Simulation summary

Q: What does r²SCAN+rVV10 give for Ac2PbSb4 [P-4m2]?
A: The density is 7.81 g/cm³, the cohesive energy is 3.96 eV/atom and the states at Fermi level is 0.397 per eV per atom.

Task: estimate the r²SCAN+U result for t-LiFeO2 [Pna2_1].
Answer: density 3.56 g/cm³
In experiments on LiFeO2 (cubic, Fm-3m), the density is 4.368 g/cm³ (single crystal).

Task: estimate the r²SCAN result for Ba2SiTe4 [P2_1/m].
Answer: density 5.09 g/cm³, energy above competing phases 35 meV/atom and cohesive energy 3.80 eV/atom
Experiment gives Ba2SiTe4 (P21/m) a density of 5.2 g/cm³ (monoclinic, calculated from lattice parameters, X-ray).

Q: What does r²SCAN give for La2PtSn6 [Cmmm]?
A: The density is 7.95 g/cm³, the energy above competing phases is 13 meV/atom, the cohesive energy is 4.33 eV/atom and the states at Fermi level is 0.37 per eV per atom.

Q: What does r²SCAN+rVV10 give for vacancy-ordered double perovskite K2HfCl6?
A: The density is 3.22 g/cm³, the energy above competing phases is 9 meV/atom and the cohesive energy is 4.14 eV/atom.

Q: What does r²SCAN give for Dion–Jacobson RbSr2Nb3O10?
A: The density is 4.93 g/cm³, the energy above competing phases is -5 meV/atom and the cohesive energy is 6.31 eV/atom.

Q: What does r²SCAN give for V3W2Os3 [R-3m]?
A: The density is 15.91 g/cm³, the cohesive energy is 6.96 eV/atom and the states at Fermi level is 0.75 per eV per atom.

Q: What does r²SCAN give for AcHfF7 [R3]?
A: The density is 7.63 g/cm³, the energy above competing phases is 45 meV/atom and the cohesive energy is 6.04 eV/atom.

Task: estimate the r²SCAN result for KN3 [R-3m].
Answer: density 2.02 g/cm³, energy above competing phases 59 meV/atom and cohesive energy 3.94 eV/atom
Experiment gives KN3 (I4/mcm) a density of 2.038 g/cm³.

Q: What does PBE give for SrBr2 [P-3m1]?
A: The density is 3.16 g/cm³, the energy above competing phases is 17 meV/atom and the cohesive energy is 3.59 eV/atom.
Experimentally, SrBr2 (P4/n) has a cohesive energy of 263.6 kcal/mol. Experimentally, SrBr2 (tetragonal, P4/n) has a density of 4.216 g/cm³ (298 K).

Q: What does PBE give for KBaUTe3 [C2/m]?
A: The density is 5.62 g/cm³, the energy above competing phases is 27 meV/atom, the cohesive energy is 3.86 eV/atom and the states at Fermi level is 0.53 per eV per atom.

Task: estimate the r²SCAN result for Ba2AgBi [Fm-3m].
Answer: density 6.58 g/cm³, energy above competing phases 52 meV/atom and cohesive energy 3.10 eV/atom

Task: estimate the r²SCAN result for Pd3Bi [Cmcm].
Answer: density 12.70 g/cm³, energy above competing phases 14 meV/atom, cohesive energy 3.87 eV/atom and states at Fermi level 0.54 per eV per atom

Task: estimate the r²SCAN+rVV10 result for K2CrP2 [Ibam].
Answer: density 2.40 g/cm³, energy above competing phases 27 meV/atom and cohesive energy 3.02 eV/atom

Q: What does r²SCAN+rVV10 give for Y2PtGe3 [P6/mmm]?
A: The density is 8.00 g/cm³, the energy above competing phases is 11 meV/atom, the cohesive energy is 5.47 eV/atom and the states at Fermi level is 0.32 per eV per atom.

Task: estimate the r²SCAN+rVV10 result for Sr2(HSO4)2(SO4) [C2/c].
Answer: density 3.42 g/cm³ and cohesive energy 4.73 eV/atom

Q: What does r²SCAN give for TiCoB [P-62m]?
A: The density is 6.44 g/cm³, the energy above competing phases is 17 meV/atom, the cohesive energy is 5.88 eV/atom and the states at Fermi level is 0.27 per eV per atom.

Q: What does r²SCAN give for PdBiSb [P213]?
A: The density is 9.86 g/cm³, the energy above competing phases is 25 meV/atom, the cohesive energy is 3.24 eV/atom and the states at Fermi level is 0.35 per eV per atom.

Task: estimate the PBE result for NaGaSe2 [Pna2_1] (non-spin-polarized).
Answer: density 3.70 g/cm³ and cohesive energy 3.09 eV/atom

Q: What does PBE give for Y3FeC [Cmcm]?
A: The density is 5.21 g/cm³, the energy above competing phases is 192 meV/atom, the cohesive energy is 5.08 eV/atom and the states at Fermi level is 0.88 per eV per atom.

Task: estimate the r²SCAN result for LiNiIn2 [Fm-3m].
Answer: density 7.64 g/cm³, energy above competing phases 27 meV/atom, cohesive energy 3.03 eV/atom and states at Fermi level 0.25 per eV per atom

Task: estimate the PBE result for K2Be3S4 [Ibam] (non-spin-polarized).
Answer: density 2.24 g/cm³ and cohesive energy 3.93 eV/atom

Q: What does r²SCAN+rVV10 give for LiH5TeO6 [P1] (no spin)?
A: The density is 3.51 g/cm³ and the cohesive energy is 3.77 eV/atom.

Q: What does r²SCAN+rVV10 give for KNa2Au3Se3 [P2_1/m]?
A: The density is 6.63 g/cm³, the energy above competing phases is 24 meV/atom and the cohesive energy is 3.24 eV/atom.

Q: What does r²SCAN give for Zr3Al3C5 [R3m]?
A: The density is 5.06 g/cm³, the energy above competing phases is 127 meV/atom, the cohesive energy is 6.55 eV/atom and the states at Fermi level is 0.16 per eV per atom.
In experiments on Zr3Al3C5 (P63/mmc), the density is 5.02 g/cm³ (ceramic).

Task: estimate the r²SCAN+U+rVV10 result for Ba2MnO2(BO3) [Ima2].
Answer: density 5.78 g/cm³ and states at Fermi level 0.181 per eV per atom

Task: estimate the r²SCAN result for KAlSiO4 [P6_3].
Answer: density 2.61 g/cm³, energy above competing phases -52 meV/atom and cohesive energy 5.95 eV/atom
When KAlSiO4 (kalsilite, P63) is measured, the density is 2.61 g/cm³.

Q: What does r²SCAN+rVV10 give for Cs2HgNiCl6 [I4/mmm]?
A: The density is 4.45 g/cm³, the energy above competing phases is 91 meV/atom and the cohesive energy is 3.01 eV/atom.

Task: estimate the r²SCAN result for Rb3LaV2O8 [P-3m1].
Answer: density 3.99 g/cm³, energy above competing phases 34 meV/atom and cohesive energy 5.50 eV/atom

Task: estimate the r²SCAN result for KAg3Se2 [C2/m].
Answer: density 6.01 g/cm³, energy above competing phases 12 meV/atom and cohesive energy 2.92 eV/atom

Task: estimate the r²SCAN+U+rVV10 result for CsFeO2 [Cc].
Answer: density 5.04 g/cm³

Task: estimate the r²SCAN result for Mn4BeAl3 [P4/mmm].
Answer: density 4.89 g/cm³, energy above competing phases 57 meV/atom, cohesive energy 3.67 eV/atom and states at Fermi level 0.32 per eV per atom